Crystal  Symmetry  System  Theory  Remark  Result
MgZn7Se8  F-43m  -  r²SCAN with HSE06 band edges  -  p-type doping limit above the VBM -0.29 eV; n-type Fermi-level limit below the conduction band edge -0.15 eV
barium tungsten oxide-II(010) surface  -  top layer a half-occupied layer of O, then a half-occupied layer of O, O, O, BaW, a half-occupied layer of O and O  r2SCAN  -  azimuthally averaged tensile surface stress 0.6 N/m
orthorhombic ZnSiN2  Pna21  Zn vacancy, in the growth that favours it most  r²SCAN with HSE06 band edges  further charges may be stable  E$_{form}$ at the VBM (q = -1) 6.24 eV; E$_{form}$ at the VBM (q = -2) 8.02 eV
tetragonal KCdSb  P4/nmm  Cd$_{i}$  r²SCAN+rVV10 with HSE06 band edges  further charges may be stable  (+1/0) level relative to the valence band maximum 0.22 eV; (+1/0) level's depth below the conduction band minimum 0.15 eV
diamond cubic Si  Fd-3m  Te on Si's site next to a vacancy of Si  r2SCAN  the host may rearrange around v_Si(-2)  complex binding energy ((Te$_{Si}$–V$_{Si}$)′ from Te$_{Si}^{•}$ + V$_{Si}$′′, positive means attraction) 2.74 eV; complex binding energy ((Te$_{Si}$–V$_{Si}$)′′ from Te$_{Si}^{×}$ + V$_{Si}$′′, positive means attraction) 2.68 eV
cubic MgZrIrIn  F$\bar{4}$3m  V$_{In}$  HSE06  -  (0/-1) level relative to the valence band maximum 0.00 eV; (0/-1) level's depth below the conduction band minimum 1.10 eV; (-1/-2) level relative to the valence band maximum 0.03 eV; (-1/-2) level's depth below the conduction band minimum 1.07 eV; (-2/-3) level relative to the valence band maximum 0.07 eV; (-2/-3) level's depth below the conduction band minimum 1.04 eV
HgZnTe (Hg content 11.4%)  F$\bar{4}$3m  chemically disordered alloy  r²SCAN+rVV10  -  formation energy per atom -0.5 eV/atom
orthorhombic RbOH·H$_{2}$O  Cmc2$_{1}$  V$_{Rb}$, Δμ at the growth limit of lowest defect ΔH$_{f}$  r²SCAN with HSE06 band edges  further charges may be stable  E$_{form}$ at the VBM (q = 0) 1.51 eV; E$_{form}$ at the VBM (q = -1) 3.83 eV
tetragonal Zn$_{2}$OS(001) surface  I$\bar{4}$2d  top layer a half-occupied layer of Zn, then OS  r2SCAN  -  azimuthally averaged tensile surface stress -0.3 N/m
monoclinic gallia  -  (Ge$_{Ga}$–N$_{O}$) defect complex  HSE06  shallow levels aren't counted  most negative thermodynamically stable charge state 0 e
monoclinic Sr$_{3}$CaHf$_{4}$O$_{12}$  Pm  V$_{O}$, Wyckoff site 1b, x = 0.07, y = 0.5, z = 0.51  r²SCAN with HSE06 band edges  further charges may be stable  no. of unpaired e⁻ (charge +2) 0.00; no. of unpaired e⁻ (charge +1) 1; no. of unpaired e⁻ (charge 0) 0.00
tetragonal Be$_{2}$GeSiP$_{4}$  I$\bar{4}$  Si$_{Be}$, crystallographic site 2a located at 0, 0, 0  r²SCAN with HSE06 band edges  further charges may be stable  (+2/+1) level relative to the valence band maximum 1.40 eV; (+2/+1) level's depth below the conduction band minimum 0.18 eV; (+1/0) level relative to the valence band maximum 1.53 eV; (+1/0) level's depth below the conduction band minimum 0.04 eV
Sn$_{0.242}$Zr$_{0.758}$Se$_{2}$  P$\bar{3}$m1  chemically disordered alloy  HSE06  -  computed bandgap energy 0.8 eV
zinc-blende GaAs  F-43m  As on Ga's site next to interstitial H  HSE06  -  total magnetisation (charge state +1) 0 Bohr magnetons; total magnetisation (charge state -1) 0 Bohr magnetons
CuGaTeSe  I212121  (011) surface, ending in Se over Ga and, on the other side, ending in Cu over Te  r²SCAN+rVV10  -  average surface energy of the two slab faces 0.53 J/m²; mean direction-averaged surface stress (tensile positive) 0.3 N/m
A15 Ta$_{3}$Sn(110) surface  -  top layer Sn, then Ta  r2SCAN  -  WF 4.6 eV